Simulation summary

B3LYP gives Hf3ZrO8 [No. 1] (using the ZrTi3O8 cell parameters) a theoretical smallest direct gap of 6.334 eV.
WC predicts that Al3AsSb2 [Imm2] (+2.4% biaxial strain in the (001) plane) has a theoretical smallest direct gap of 0.977 eV.